DFT results

We ran HSE06 hybrid DFT on La$_2$ZnO$_4$ in Pnma, No. 62 and found that its computed direct band gap is 4.39 eV and its computed SOC-corrected band gap is 4.35 eV.